Formula; Symmetry; System; Method; Result; experiment
orthorhombic HfPtSi2 (hafnium platinum silicide); Pmc2_1, No. 26; -; GGA-PBEsol; "lattice constant a 3.082 Å; lattice constant b 6.804 Å; lattice constant c 6.116 Å; density 11.13 g/cm³; mean distance to the nearest neighbour 2.541 Å; shortest distance between two atoms 2.462 Å"; -
Ruddlesden–Popper Ba3Zr2O7; -; -; GGA-PBEsol; "lattice constant a 4.183 Å; lattice constant c 21.72 Å"; -
orthorhombic CoCuSi2 (cobalt copper silicide); Pmn2_1, No. 31; -; GGA-PBE; "lattice constant a 3.412 Å; lattice constant b 5.185 Å; lattice constant c 5.681 Å; density 5.905 g/cm³; mean distance to the nearest neighbour 2.294 Å; shortest distance between two atoms 2.281 Å"; -
monoclinic PdNiSi2 (palladium nickel silicide); P2_1/m, No. 11; -; GGA-PBEsol; "lattice constant a 5.360 Å; lattice constant b 3.395 Å; lattice constant c 5.842 Å; density 6.913 g/cm³; mean distance to the nearest neighbour 2.330 Å; β of the conventional cell 90.44 °"; -
rhombohedral InAlO3 (indium aluminum oxide); R3m, No. 160; -; GGA-PBE; "lattice constant a 3.276 Å; lattice constant c 18.14 Å"; -
MgAl2O4; Imma; -; GGA-PBEsol; "lattice constant a 5.660 Å; lattice constant b 5.730 Å; lattice constant c 8.062 Å"; -
orthorhombic ordered Ge0.5Si0.5C; Amm2, No. 38; point defect Bi_{Ge} (site 3 of 3), on 1 of 8 sublattice sites; rev-vdW-DF2; "lattice constant a 6.568 Å; lattice constant b 6.395 Å; lattice constant c 11.09 Å; mean distance from the doped site to its 3 nearest neighbours 2.059 Å; change in volume per atom -0.808 %"; -
2H-WSe2; -; with +2.4% equibiaxial strain applied parallel to (0001); PBE+D3(BJ); "lattice constant a 3.356 Å; lattice constant c 12.69 Å"; unstrained WSe2 (P63/mmc): a = 3.28 Å
tetragonal ordered Si0.5Sn0.25Ge0.25; P-4m2, No. 115; point defect As_{Ge}, on 1 of 8 sublattice sites; r²SCAN; "lattice constant a 4.102 Å; lattice constant c 5.777 Å; mean distance from the doped site to its 4 nearest neighbours 2.483 Å; change in volume per atom 0.575 %"; -
hexagonal Mn3Fe3Si2 (manganese iron silicide); P-6m2, No. 187; -; GGA-PBEsol; "lattice constant a 4.958 Å; lattice constant c 4.038 Å"; -
rhombohedral Ge2Si5; R-3m, No. 166; -; GGA-PBEsol; "lattice constant a 3.887 Å; lattice constant c 66.55 Å"; -
monoclinic ordered Ta0.25Nb0.75Sb; Cm, No. 8; point defect Zr_{Nb} (site 2 of 4), on 1 of 12 sublattice sites; GGA-PBE; "lattice constant a 7.531 Å; lattice constant b 7.447 Å; lattice constant c 12.91 Å; mean distance from the doped site to its 6 nearest neighbours 2.868 Å; change in volume per atom 0.781 %"; -
γ-GaSe; R3m, No. 160; point defect P_{Se} (site 2 of 2), on 1 of 14 sublattice sites; PBE+D3(BJ); "lattice constant a 3.783 Å; lattice constant c 23.18 Å; mean distance from the doped site to its 3 nearest neighbours 2.332 Å; change in volume per atom -1.884 %"; -
Mn3NiTe4; P2/m; Sb substituting for Te (next to 5 Mn and 1 Ni), 25% Sb; GGA-PBE; "lattice constant a 5.656 Å; lattice constant b 4.072 Å; lattice constant c 7.221 Å; mean distance from the doped site to its 6 nearest neighbours 2.747 Å; change in volume per atom -3.027 %"; -
rhombohedral KNbO3; -; -; GGA-PBE; "lattice constant a 5.735 Å; lattice constant c 7.060 Å; density 4.459 g/cm³; mean distance to the nearest neighbour 2.071 Å; mean distance from Nb to its 3 nearest neighbours 1.893 Å"; KNbO3 (orthorhombic, Amm2): density 4.617 g/cm³
Al2O3; R-3; Zn substituting for Al (site 1 of 3), 1 in 16; LDA; "lattice constant a 4.806 Å; lattice constant c 13.38 Å; mean distance from the doped site to its 6 nearest neighbours 2.003 Å; change in volume per atom 1.448 %"; -